According to r2SCAN meta-GGA, N9 Ta7 (No. 71) has a D_calc of 12.70 g/cm3, an energy above the lowest-energy combination of other phases of 113 meV/atom, a cohesive energy (E_coh) of 7.38 eV atom⁻¹ and a density of states at the Fermi level of 0.33 per eV per atom.

According to B3LYP, stannite Cu2ZnGeS4 has a formation energy from the elements of -0.59 eV atom⁻¹.

According to r2SCAN meta-GGA, ordered Mg0.5Cd0.5As2 (No. 14) has a cell volume per atom of 27.2 Å³ per atom.

According to HSE06 hybrid DFT, Cl2 S3 Si2 (No. 12) has a calculated minimum vertical gap between the valence and conduction bands of 4.94 eV.

At the r2SCAN meta-GGA level, Hg1 P1 Pd5 (No. 123) shows a formation energy from the elements of -0.41 eV atom⁻¹.

At the r2SCAN meta-GGA level, α-Si3N4 (P31c) shows a D_calc of 3.19 g/cm3, an energy above the lowest-energy combination of other phases of -497 meV/atom and a cohesive energy (E_coh) of 6.02 eV atom⁻¹. Measurements on it find a density of 3.2 g/cm³ (α, 300 K) and a cohesive energy of 3993.2 kJ/mol (α).

At the r2SCAN meta-GGA level, As2 Be2 Ge2 Ni9 (No. 42) shows a shear modulus G of 49 GPa and an E-modulus of 133 GPa.

According to r2SCAN meta-GGA, NaAgAu2Ti2O6 (Cmcm) has a net magnetic moment μ of 0.00 μB per atom.

At the r2SCAN meta-GGA level, O5 Pb3 (No. 64) shows a calculated energy gap of 1.29 eV.

According to HSE06 hybrid DFT, Ag4 O12 Sn3 Zn4 (No. 160) has a calculated energy gap of 1.00 eV.

At the r2SCAN meta-GGA level, Au4 Nb7 Pd4 Pt12 (No. 12) shows a formation energy from the elements of -0.60 eV atom⁻¹.

According to r2SCAN+rVV10, RbNaLi6Si8O20 (P2/m) has an area-weighted mean surface energy from the Wulff construction of 0.66 J m-2, a surface area fraction of the dominant form on the equilibrium crystal shape of 63 %, a flatness of the Wulff polyhedron of 3.62, an equilibrium crystal shape (ECS) elongation of 1.07, a sphericity Ψ of the equilibrium particle shape of 0.68 and an energy of formation for a particle 5 nanometres in size of -2.724 eV atom⁻¹.

According to r2SCAN meta-GGA, Ge1 N2 Sr1 (No. 122) has a formation energy from the elements of -0.71 eV atom⁻¹.

According to r2SCAN meta-GGA, Co1 Mn4 Pb2 (No. 140) has a cell volume per atom of 18.9 Å³ per atom.

According to HSE06 with spin-orbit coupling where it matters, averaged at 300 K, over all directions, CH3NH3TlGe2Cl5F (No. 1) (carriers: holes) has an average hole effective mass (HSE06) of 0.73 m0.

According to r2SCAN meta-GGA, As1 S1 Y1 (No. 62) (elements: metals) has a lowest antisite pair formation energy of 4.91 eV.

According to DFT (PBEsol), MnAuO2 (C2/m) has a bulk elastic modulus of 134 GPa.

At the r2SCAN meta-GGA level, Au11 Bi6 Re1 Sb12 Te6 (No. 147) shows a shear modulus G of 22 GPa and an E-modulus of 60 GPa.

At the r2SCAN meta-GGA level, the As9 S8 Ta12 (0001) surface (No. 160) shows a γ_surf of 0.16 J m-2.

According to HSE06 hybrid DFT, Cl4 Cs2 Mg1 (No. 139) has a calculated energy gap of 6.23 eV.

According to r2SCAN+rVV10, rock-salt LaTe (No. 225) has a net magnetic moment μ of 0.00 μB per atom.

According to r2SCAN meta-GGA, N4 Na1 Ta1 Ti2 (No. 194) (spin polarisation off) has a formation energy from the elements of -1.45 eV atom⁻¹.

At the HSE06 hybrid DFT level, Au2 Mg1 O4 Sn1 (No. 58) shows a net magnetic moment μ of 0.00 μB per atom.

At the r2SCAN meta-GGA level, PdHf15O32 (P1) shows a formation energy from the elements of -3.57 eV atom⁻¹.

According to r2SCAN meta-GGA, Al1 La3 Te6 (No. 18) has a cell volume per atom of 32.8 Å³ per atom.

At the r2SCAN+rVV10 level, Mg2 P2 Se6 (No. 148) shows a net magnetic moment μ of 0.00 μB per atom.

According to r2SCAN meta-GGA, β-BiAsO4 has an optical dielectric constant calculated with r2SCAN of 4.97.

At the HSEsol level, Cd7 Mg8 Po1 Te32 Zn16 (No. 8) (spin polarisation off) shows a formation energy from the elements of -0.63 eV atom⁻¹.

At the r2SCAN meta-GGA level, SrB2S4 (P4/nbm) shows a net magnetic moment μ of 0.00 μB per atom.

At the G0W0@r2SCAN level, Na2LiSb (P63/mmc) (start: r²SCAN) shows a minimum direct band gap Eg (G0W0 on r2SCAN) of 1.87 eV and an offset of the smallest direct gap above the band gap in G0W0 starting from r2SCAN of 0.00 eV.

At the a learned potential, on slabs that it relaxed and DFT didn't level, Ni2 O1 Zr4 (No. 227) shows an area-weighted surface energy of the Wulff shape (MLIP-relaxed slabs, no DFT relaxation) of 2.17 J m-2, a percentage area of the dominant form in the equilibrium habit, from slabs optimised with a machine-learned interatomic potential and not DFT of 36 %, an equilibrium morphology flatness from MLFF-optimised slabs without DFT re-optimisation of 1, an equilibrium crystal shape (ECS) elongation from MLFF-relaxed slabs without DFT relaxation of 1 and an equilibrium morphology sphericity (slabs optimised by ML potential, not by DFT) of 0.99.

According to HSE06 hybrid DFT, ordered Na2Ba0.5Sr0.5O2 (No. 164) has a calculated minimum vertical gap between the valence and conduction bands of 4.30 eV and a calculated band gap with SOC of 4.23 eV.